According to r²SCAN, HfMo<sub>3</sub>N<sub>2</sub> in P4mm has a density ρ of 10.93 g/cm3, an average nearest-neighbour interatomic distance of 2.169 Å, an a-axis lattice constant of 3.108 Å, a lattice parameter c of 7.777 Å and a mean first-shell distance at the Mo site of 2.195 Å.
At the r²SCAN level, L12 TiAl3 in Pm-3m (-1% uniaxial strain along [110]) shows a density ρ of 3.482 g/cm3, an average nearest-neighbour interatomic distance of 2.768 Å, a shortest Al–neighbor distance in the first coordination shell of 2.768 Å, a maximum first-shell Al–neighbour separation r<sub>max</sub> of 2.800 Å and a mean lateral strain ε<sub>lat</sub> of 0.205 %. Experimentally, unstrained TiAl3 (I4/mmm) has a density of 3.4 g/cm³.
According to r²SCAN, BaWO4 in Cmcm has a density ρ of 7.496 g/cm3, an average nearest-neighbour interatomic distance of 2.018 Å, an a-axis lattice constant of 3.965 Å, a b-axis length of 14.48 Å, a lattice parameter c of 5.943 Å and a minimum pair distance r<sub>min</sub> around W sites of 1.812 Å. When BaWO4 (tetragonal, I41/a) is measured, the density is 6.4 g/cm³.
According to GGA-PBEsol, dilithium sulfide (Li<sub>2</sub>S) in P6<sub>3</sub>/mmc has a density ρ of 1.662 g/cm3, an average nearest-neighbour interatomic distance of 2.289 Å, an a-axis lattice constant of 3.877 Å and a minimum pair distance r<sub>min</sub> around Li sites of 2.227 Å. In experiments on Li2S (Fm-3m), the density is 1.66 g/cm³ (given as specific gravity).
At the r²SCAN level, Ni<sub>3</sub>In<sub>2</sub>Sn<sub>3</sub> in R-3m shows a density ρ of 8.310 g/cm3 and an average nearest-neighbor distance at the 12-coordinate Ni site of 3.030 Å.
At the r²SCAN level, LuCo5 in P6/mmm shows a density ρ of 9.710 g/cm3, an average nearest-neighbour interatomic distance of 2.477 Å, an a-axis lattice constant of 4.866 Å, a lattice parameter c of 3.917 Å and a mean first-shell distance at the Co site of 2.418 Å.
According to r²SCAN, CoAl<sub>5</sub> in P4/mmm has a density ρ of 3.729 g/cm3, an average nearest-neighbour interatomic distance of 2.602 Å, an a-axis lattice constant of 2.758 Å, a lattice parameter c of 11.35 Å and an average nearest-neighbor distance at the 12-coordinate Co site of 2.550 Å.
At the GGA-PBEsol level, LaCr<sub>2</sub>Ga<sub>2</sub> in I4/mmm shows a density ρ of 6.793 g/cm3, an average nearest-neighbour interatomic distance of 2.682 Å, an a-axis lattice constant of 3.981 Å, a lattice parameter c of 11.80 Å and an average nearest-neighbor distance at the 8-coordinate La site of 3.106 Å.
According to GGA-PBEsol, chromic chloride (CrCl<sub>3</sub>) in Pm-3m has a density ρ of 3.494 g/cm3, an average nearest-neighbour interatomic distance of 2.985 Å, an a-axis lattice constant of 4.222 Å and an average nearest-neighbor distance at the 12-coordinate Cl site of 2.985 Å. In experiments on CrCl3 (hexagonal), the density is 2.87 g/cm³ (298 K).
According to GGA-PBEsol, V<sub>4</sub>Pt<sub>3</sub>Co in P4/mmm has a density ρ of 13.03 g/cm3, an average nearest-neighbour interatomic distance of 2.502 Å, an a-axis lattice constant of 3.214 Å, a lattice parameter c of 10.46 Å and a mean first-shell distance at the Pt site of 2.774 Å.
According to r²SCAN, TiAu<sub>2</sub>Zn in P4/mmm has a density ρ of 12.92 g/cm3, an average nearest-neighbour interatomic distance of 2.758 Å, an a-axis lattice constant of 3.038 Å, a lattice parameter c of 7.065 Å and an average nearest-neighbor distance at the 12-coordinate Zn site of 2.835 Å.
According to r²SCAN, SrNbNO<sub>2</sub> in P4mm has a density ρ of 5.377 g/cm3, an average nearest-neighbour interatomic distance of 2.055 Å, an a-axis lattice constant of 3.943 Å, a lattice parameter c of 4.499 Å and a minimum pair distance r<sub>min</sub> around Nb sites of 1.803 Å.
According to r²SCAN, Hf<sub>3</sub>Zr<sub>3</sub>Ge<sub>2</sub>Si in P-62m has a density ρ of 9.212 g/cm3, an average nearest-neighbour interatomic distance of 2.779 Å, an a-axis lattice constant of 7.374 Å, a lattice parameter c of 3.760 Å and an average nearest-neighbor distance at the 12-coordinate Zr site of 3.044 Å.
According to r²SCAN, TaTcIrGa in P4<sub>2</sub>/mmc has a density ρ of 14.99 g/cm3, an average nearest-neighbour interatomic distance of 2.690 Å, an a-axis lattice constant of 4.347 Å, a lattice parameter c of 6.339 Å and an average nearest-neighbor distance at the 8-coordinate Ga site of 2.690 Å.
According to r²SCAN, Sc<sub>5</sub>TiRu<sub>8</sub>In<sub>2</sub> in P2/m has a density ρ of 8.475 g/cm3, an average nearest-neighbour interatomic distance of 2.699 Å, an a-axis lattice constant of 7.761 Å, a b-axis length of 4.500 Å, a lattice parameter c of 7.809 Å and a lattice parameter β (conventional cell) of 109.7 degrees.
According to r²SCAN, LiBaSbICl<sub>5</sub> in P1 has a density ρ of 3.403 g/cm3, an average nearest-neighbour interatomic distance of 2.637 Å, an a-axis lattice constant of 6.646 Å, a b-axis length of 6.789 Å, a lattice parameter c of 6.976 Å and an average nearest-neighbor distance at the 6-coordinate Sb site of 2.723 Å.